Task: estimate the harmonic transition-state theory on rev-vdW-DF2 result for the bimolecular surface reaction of RhCl(PF3)2 and Al(CH3)2 adsorbates to Al(CH3)2Cl and Rh(PF3)2 adsorbates on the (100) face of rhodium (remark: this method missed its lab check on barriers; a ligand is bound by another atom than usual).
Answer: common logarithm of the rate constant of the back reaction in s⁻¹ per site, at 300 °C and unit coverages 10.0

Q: What does harmonic transition-state theory on r²SCAN+rVV10//rev-vdW-DF2 give for the reaction SiH4* + Cl* → SiH3* + HCl* on Ir(111) precovered with 7.8 Cl per nm² (1.03 nm² cell) (remark: the same calculation in rev-vdW-DF2 missed its lab check on clean surfaces' barriers; a bond is so stretched that an adsorbate may be little more than its pieces; the layer rearranges into a higher form than its reference, and a lower one may exist; an adsorbed state may be short-lived; the search may have missed a lower arrangement of the layer; only an estimate, as no saddle converged)?
A: The common logarithm of the rate constant of the back reaction in s⁻¹ per site, at 300 °C and unit coverages is 0.2.

Task: estimate the harmonic transition-state theory on optB88-vdW//rev-vdW-DF2 result for the reaction Ru(CH3C(O)CHC(CH2)O)(acac)2* → Ru(acac)2* + CH3C(O)CHC(CH2)O* on Ru(10-11) (acac: acetylacetonate) (remark: the same calculation in rev-vdW-DF2 missed its lab check on barriers).
Answer: common logarithm of the rate constant of the back reaction in s⁻¹ per site, at 300 °C and unit coverages -0.6

Q: What does harmonic transition-state theory on r²SCAN+rVV10//rev-vdW-DF2 give for the surface step SiI3N(C(CH3)(NCH3))(CH3)* → SiI2N(C(CH3)(NCH3))(CH3)* + I* on the Ni/Si-terminated NiSi(010) surface (axes b < a < c) (remark: the same calculation in rev-vdW-DF2 missed its lab check on barriers)?
A: The common logarithm of the rate constant of the back reaction in s⁻¹ per site, at 300 °C and unit coverages is -5.1 and the log10 of the fraction of gas-phase collisions with the surface that lead to reaction at 300 °C is 0.0.

Q: What does harmonic transition-state theory on r²SCAN+rVV10//rev-vdW-DF2 give for Al(CH3)2Cl* dissociation to Al(CH3)2* and Cl* on the Al/Ni-terminated NiAl(110) surface at a preadsorbed Al coverage of 12.8 nm⁻² (slab cell with a surface area of 0.94 nm²) (remark: the same calculation in rev-vdW-DF2 missed its lab check on clean surfaces' barriers; an adsorbed state may be short-lived; the surface itself rearranges; further bonds break past the saddle)?
A: The common logarithm of the rate constant of the back reaction in s⁻¹ per site, at 300 °C and unit coverages is 11.0.

Q: What does harmonic transition-state theory on rev-vdW-DF2 give for the reaction SiH2I2* → SiH2I* + I* on Si-terminated CoSi2(111) precovered with 2.7 Me-amd per nm² (1.49 nm² cell, Me-amd: N,N'-dimethylacetamidinate) (remark: this method missed its lab check on clean surfaces' barriers; the layer rearranges into a lower form than its reference; an adsorbed state may be short-lived; the layer has a lower arrangement that the search missed; the barrier may be too low, as DFT didn't follow the whole path)?
A: The common logarithm of the rate constant of the back reaction in s⁻¹ per site, at 300 °C and unit coverages is -3.3.

Q: What does harmonic transition-state theory on RPBE//rev-vdW-DF2 give for the reaction SiH3CH3* → CH3* + SiH3* on Si-terminated tetragonal WSi2(112) precovered with 4.0 N(CH3)2 per nm² (1.24 nm² cell) (remark: the barrier may be too low, as DFT didn't follow the whole path)?
A: The common logarithm of the rate constant of the back reaction in s⁻¹ per site, at 300 °C and unit coverages is -1.1 and the base-10 logarithm of the reaction probability per incident gas molecule at 300 °C, if not blocked by the layer is -22.7.

Q: What does harmonic transition-state theory on optB88-vdW//rev-vdW-DF2 give for *CH3CH2OH → *CH3CH2O + *H on Mo(110) predosed with oxygen to 10.7 atoms nm⁻² (slab cell with a surface area of 1.12 nm²) (remark: the same calculation in rev-vdW-DF2 missed its lab check on clean surfaces' barriers; the layer rearranges into a lower form than its reference; the layer has a lower arrangement that the search missed)?
A: The common logarithm of the rate constant of the back reaction in s⁻¹ per site, at 300 °C and unit coverages is -2.5.

Task: estimate the harmonic transition-state theory on RPBE//rev-vdW-DF2 result for the reaction Ti(CH3)2Cp2* → Ti(cyclo[CCHCHCHCH])(CH3)2(Cp)* + H* on Si/Ti-terminated C54-TiSi2(131) (axes a < b < c) (remark: an adsorbate's ring lies on the surface, and has nearly left its metal).
Answer: common logarithm of the rate constant of the back reaction in s⁻¹ per site, at 300 °C and unit coverages 10.4

Task: estimate the harmonic transition-state theory on RPBE//rev-vdW-DF2 result for the Si2H6* → 2 SiH3* step on the Si-terminated NiSi2(111) surface at a precoverage of 1.7 PF3 per nm² (slab cell with a surface area of 1.15 nm²) (remark: an adsorbed state may be short-lived; only an estimate, as no saddle converged).
Answer: common logarithm of the rate constant of the back reaction in s⁻¹ per site, at 300 °C and unit coverages -6.4

Q: What does harmonic transition-state theory on r²SCAN+rVV10//rev-vdW-DF2 give for surface decomposition of CF2CCHC(CF2)OH* to CF2CCHC(CF2)O* + H* on the Al termination of θ-CuAl2(001) (remark: the same calculation in rev-vdW-DF2 missed its lab check on barriers; the surface itself rearranges)?
A: The common logarithm of the rate constant of the back reaction in s⁻¹ per site, at 300 °C and unit coverages is -0.2.

Q: What does harmonic transition-state theory on r²SCAN+rVV10//rev-vdW-DF2 give for the reaction Sc(cyclo[CCHCHCHCH])(Me-amd)(Cp)* → Sc(Me-amd)(Cp)* + cyclo[CCHCHCHCH]* on Sc/Si-terminated ScSi(010) (axes c < a < b) (Me-amd: N,N'-dimethylacetamidinate) (remark: the same calculation in rev-vdW-DF2 missed its lab check on barriers; the saddle is mainly another motion than the bond's breaking)?
A: The common logarithm of the rate constant of the back reaction in s⁻¹ per site, at 300 °C and unit coverages is 9.7.